Computed values

Calculations on the reaction Cl(surface) + 1/2 F2(g) → F(surface) + 1/2 Cl2(g) on Si(111), with one Cl on each top Si atom, after replacing 2.6 Cl per nm² by F (1.15 nm² cell) with rev-vdW-DF2//r2SCAN+rVV10 (remark: r2SCAN+rVV10 missed its lab check on metals) yield an average ΔE of reaction over the coverage range from zero to the present coverage of -1.99 eV. Calculations on the reaction O(g) → O(surface) on clean Al(111) surface after uptake of 10.9 O atoms/nm² (periodic surface cell, 0.83 nm² in area) with RPBE//r2SCAN+rVV10 (remark: r2SCAN+rVV10 missed its lab check) yield an average ΔE of reaction over the coverage range from zero to the present coverage of -7.08 eV. With (RPA+rSE)@PBEsol//r2SCAN+rVV10, we obtain for the reaction O(surface) + 2 HBr(g) → 2 Br(surface) + H2O(g) on initially clean monoclinic HfO2(-111) with 1.5 O per nm² each replaced by 2 Br (periodic surface cell, 1.31 nm² in area) (remark: not checked against measurements; rSE may overbind here) an average ΔE of reaction over the coverage range from zero to the present coverage of -2.23 eV.